First-principles data

Compound & Space group & System & Theory & Remark & Result \\
\hline
wurtzite BeO & P63mc & platinum incorporated on the beryllium sublattice (PtBe), using elemental reference phases for the atomic chemical potentials & rev-vdW-DF2 with HSE06 band edges & not converged with the cell's size; not checked against measurements & midgap formation energy 11.07 eV; most stable charge state with the Fermi level at midgap -1 e \\
zero-bias junction of FE ZrO2(001) (Pca2_1) with Ti-terminated TiN(111) on both sides & - & 8 cation planes thick, rock-salt TiN strained to fit the film, abrupt single-domain model, polarization counted from cubic fluorite, with 1/2 O added and 1/2 H added for each outermost cation at its top interface, polarized toward the top interface & PBEsol on r²SCAN+rVV10 geometries & not checked against measurements & Ez in the film (+z along the out-of-plane polarization) -0.7 MV/cm \\
sixfold-coordinated site on the α-AlF3 (01-12) surface & - & reaction Al(acnac)* + 2 F* → Al vacancy + AlF2(acnac)(g) (acnac = 4-iminopent-2-en-2-olate) at a top Al atom (originally bonded to 6 F), 1.92 nm² surface cell & r²SCAN+rVV10 & not checked against measurements & energy to desorb the etch product 5.71 eV \\
As on Ga's site with added H near the interface of Al2O3 on cation-terminated In0.5Ga0.5As(001) & - & In0.5Ga0.5As side, 0.6 Å from interface 1, i.e. the upper (001) face of In0.5Ga0.5As with cation termination meeting Al2O3 & HSE06 hybrid DFT & one site in one model; the passivant doesn't stay bonded at the defect & integrated spin density in charge state +2 1 μ_B; Hirshfeld spin moment of the As atom carrying the most spin, charge state +2 0.39 μ_B \\
breakdown of Ti(C6H6)2 already adsorbed on N/Ti-terminated TiN(100) into Ti(C6H6)* and C6H6* & - & - & harmonic transition-state theory on optB88-vdW//rev-vdW-DF2 & the same calculation in rev-vdW-DF2 missed its lab check on barriers; the path may rise further; only an estimate, as no saddle converged & log10(k1/s⁻¹), forward step, T = 200 °C -6.1; log10(k1/s⁻¹), forward step, T = 300 °C -2.6; log10(k1/s⁻¹), forward step, T = 400 °C -0.1; log10(k_rev/s⁻¹) at 300 °C, per site at unit coverages -2.8; log10 of the reaction probability per gas-surface collision at 300 °C -10.3 \\
atomic H adlayer on the Si/Ti-terminated Ti5Si3(0001) surface & - & H at a coverage of 10.4 × 10¹⁸ atoms m⁻² & r²SCAN+rVV10 on rescaled rev-vdW-DF2 geometries & the same calculation in rev-vdW-DF2 missed its lab check on pure metals; the slab may have a lower magnetic state & Ē_ads per H atom (½ H2(g) reference, negative = exothermic) -0.41 eV \\
α-cristobalite SiO2(101) with 4.9 NH2 per nm² & - & etch step (*O)SiF3 + HCl(g) → *OH + SiClF3(g) (HCl breaking the last Si-O back bond; once the site has reacted with 2 HF), 1.63 nm² cell & RPBE//r²SCAN+rVV10 & not checked against measurements; a proton is already shared or passed in the adsorbed state; the surface is metastable, as it has a lower form & E_ads = E(surface + reactant) − E(surface) − E(reactant) -0.39 eV \\
wz-AlN:In,La with 16.7% In and 16.7% La as percentages of all cation sites & - & no applied stress, one SQS realization with cell contents Al32In8La8N48 & HSE06 hybrid DFT & the same calculation in r2SCAN+rVV10 missed its lab check & electromechanical coupling factor kt² 4.2 % \\
amorphous In-Ga-Zn oxide (In:Ga:Zn = 1:4:1) & - & In atom (bonded to 6 O; 3.88 Å from the defect) at an O vacancy holding one H (charge -1; as H on metal; the missing O was bonded to 3 Ga; nearest metals Ga at 1.7 Å, Ga at 1.7 Å, Ga at 1.7 Å, Ga at 3.5 Å and Ga at 3.7 Å) & HSE06 on r²SCAN geometries & such values missed their lab check, which had only other elements; a learned potential made the glass; metals trap two of the electrons, and in HSE06 such forms are almost never as stable as charge +1 & ¹¹⁵In nuclear quadrupole coupling constant (C_Q) 138 MHz \\
the reaction Pt(MeCp)(CH3)3* + O* → Pt(CH3)3* + cyclo[C(CH3)(O)CHCHCHCH]* on Pt(111) & - & - & RPBE//rev-vdW-DF2 & only an estimate, as no saddle converged & transition-state energy relative to the separately adsorbed reactants 0.84 eV \\
amorphous In-Ga-Zn oxide (In:Ga:Zn = 2:1:2) & - & O atom (neighbours Ga at 1.89 Å (which has 5 O), Zn at 2.07 Å (3 O), Zn at 2.07 Å (4 O), Zn at 2.12 Å (5 O), Zn at 2.32 Å (4 O); 3.16 Å from the defect) at an O vacancy (charge 0; the missing O was bonded to 1 Ga and 3 Zn; nearest metals Zn at 1.2 Å, Ga at 1.9 Å, Zn at 2.3 Å, Zn at 2.6 Å and Zn at 3.6 Å) & LAK with a full core hole on r²SCAN geometries & such values missed their lab check; a learned potential made the glass & chemical shift of the O K absorption edge onset vs. the same atom with the defect absent -0.07 eV; O K-edge XAS spectral centroid relative to that of the same atom in the absence of the defect -0.11 eV \\
(0001) surface of AlN with three fluorine atoms for every four outermost aluminum atoms & - & surface Al atom (bonded to 3 N; 2.1 Å below the adsorbate-free surface's top heavy atom) beside intact adsorbed AlMe3, 1.00 nm⁻² coverage & HSE06 ΔSCF on r²SCAN+rVV10 geometries & its lab check passed, but had no case like this; the slab has an unscreened polarization field; the slab's own field lowers the top's lines by roughly 0.55 eV against the substrate's; its calibration, in a metal, may not carry over; a bond of the surface opens & Al 2p3/2 core ionization energy (relative to the vacuum level of the surface with no adsorbate, calibrated using one experimental peak) 80.87 eV \\